DFT results

low-density a-InGaZnO4 (ρ = 5.53 g/cm³), Zn atom (neighbours O at 1.99, 2.01, 2.01 and 2.05 Å; nearest metal Ga at 2.87 Å; 1.87 Å from the defect) at an O vacancy (charge +1; the missing O was bonded to 1 In, 1 Ga and 1 Zn; nearest metals Ga at 1.7 Å, Zn at 1.9 Å, In at 2.3 Å, Ga at 2.8 Å and Ga at 3.3 Å) by HSE06 on r2SCAN geometries (remark: a learned potential made the glass; this form is never the stable one in HSE06) → s-orbital spin population in the atom's PAW sphere 0.012 electrons, p component of the local spin magnetization in the PAW sphere 0.023 electrons, d-projected spin population within the atomic PAW sphere 0.020 electrons
amorphous In-Ga-Zn oxide (In:Ga:Zn = 1:3:2), O atom (neighbours Ga at 1.83 Å (which has 3 O), In at 2.07 Å (5 O), In at 2.28 Å (6 O); 3.05 Å from the defect) at an O vacancy (charge +1; the missing O was bonded to 1 In and 2 Ga; nearest metals Ga at 1.8 Å, Ga at 1.8 Å, In at 2.5 Å, Ga at 3.0 Å and Zn at 3.2 Å) by HSE06 on r2SCAN geometries (remark: a learned potential made the glass; this form is never the stable one in HSE06) → s-orbital spin population in the atom's PAW sphere 0.004 electrons, p component of the local spin magnetization in the PAW sphere 0.070 electrons
amorphous oxide with a metal composition of In:Ga:Zn = 1:2:1, H atom (neighbours In at 1.79 Å (which has 5 O), Ga at 2.02 Å (5 O), Zn at 2.04 Å (4 O); nearest O at 2.37 and 2.41 Å) at an O vacancy holding one H (charge 0; as H on metal; the missing O was bonded to 1 In and 2 Ga; nearest metals In at 1.5 Å, Ga at 1.8 Å, Zn at 2.3 Å, Ga at 2.8 Å and Zn at 3.7 Å) by HSE06 on r2SCAN geometries (remark: a learned potential made the glass; this form is never the stable one in HSE06) → s-orbital spin population in the atom's PAW sphere 0.005 electrons